{"compound": "clean Cu(111) surface", "system": "reaction RuO4 → RuO3* + O* at a full inhibitor layer of butanethiol (bound by BuSH → C4H9S* + ½ H2; 6.1 per nm²), at a gas pressure of 10 Pa, in a 1.48 nm² simulation cell", "method": "transition-state theory on optB88-vdW//r²SCAN+rVV10", "remark": "not checked against measurements; from a constrained structure, not a true saddle; includes a rearrangement of the surface; the adsorbed precursor is ionized, so this holds only at about one per cell; the inhibitors move aside, over an unknown barrier; the top may be a constrained point on the way into the layer; with estimated vibrations", "Arrhenius activation energy for reaction from the adsorbed state (250 °C) [eV]": 1.46, "decadic logarithm of the rate coefficient in s⁻¹ for reaction out of the adsorbed state at 250 °C": -1.5}
{"compound": "[TiOF(OH)3]2- (solvent: water)", "system": "distorted square-based pyramid, 2S+1 = 1", "method": "ωB97M-V/SMD//B3LYP-D4 with no outer waters", "q_IAO(Ti) [e]": 1.42, "intrinsic atomic orbital (IAO) partial charge of the F ligand [e]": -0.67, "average IAO charge per hydroxide ligand [e]": -0.61, "IAO-derived charge on the oxo (=O) ligand [e]": -0.91, "most positive H atomic charge (IAO) [e]": 0.371}
{"compound": "gas-phase dissociation GaBr3(SMe2) → GaBr2(SMe2) + Br", "method": "r²SCAN-D4//ωB97X-D3(BJ)", "remark": "not checked against measurements", "bond dissociation energy (BDE) at 0 K [eV]": 3.72}
{"compound": "Ru (ruthenium)", "space_group": "#194", "system": "substitutional Mg solute on the Ru site at the (0001) deformation fault (I2)", "method": "r²SCAN", "remark": "not checked against measurements; the reference site may not be converged", "segregation energy at the site closest to the fault plane (negative = bound) [eV]": -0.559}